Simulation summary

RuNi2Cu2 in R-3m; DFT (PBEsol); density of states within about 0.2 eV of the Fermi level: 0.880 states/eV per atom
orthorhombic PdAu in Pmma, no. 51; r2SCAN+SOC; density of states within about 0.2 eV of the Fermi level: 0.655 states/eV per atom; mean Fermi velocity: 3.815 10⁵ m/s